Computed values

## OH-terminated monoclinic HfO2(-111) (2.3 terminal and 2.3 bridging OH nm⁻²), reaction O-[C3H9Si]* + MoO2Cl2 → O-MoOCl2(O[C3H9Si])* at a full inhibitor layer of (dimethylamino)trimethylsilane (bound by SiMe3(NMe2) + H* → SiC3H9* + C2H7N; 3.1 per nm²), less one molecule per cell,, lateral cell area 1.31 nm², under 10 Pa of gas
transition-state theory on ωB97M-V//r2SCAN+rVV10 results
remark: not checked against measurements; a higher saddle may lie on the way; the reference layer relaxed to a lower form; with estimated vibrations
Arrhenius activation energy of the reaction from the adsorbed state (400 °C): 1.07 eV
log10 of the rate constant of the reaction from the adsorbed state in s⁻¹ (400 °C): 5.2
log10 of the reverse rate constant in s⁻¹ (400 °C): 6.6
log10 of the forward rate per site in s⁻¹, ignoring the reverse reaction (400 °C): 4.1

## clean W(110) surface, reaction [C6H5N]H* + HfCl4 → [C6H5N]HfCl3* + HCl at a full inhibitor layer of aniline (bound by aniline → C6H6N* + ½ H2; 2.7 per nm²), less one molecule per cell,, lateral cell area 1.48 nm², under 10 Pa of gas
transition-state theory on r2SCAN+rVV10 results
remark: not checked against measurements; from a constrained structure, not a true saddle; with estimated vibrations
Arrhenius activation energy of the reaction from the adsorbed state (250 °C): 1.21 eV
log10 of the prefactor of the reaction from the adsorbed state in s⁻¹ (250 °C): 13.1
log10 of the rate constant of the reaction from the adsorbed state in s⁻¹ (250 °C): 1.4
log10 of the reaction probability per collision (250 °C): 0.0